First-principles data

According to r²SCAN+D3(BJ), ordered Sr$_{0.75}$Ca$_{0.25}$Te [Cmmm, No. 65] has an average volume per atom of 35.8 Å^3/atom.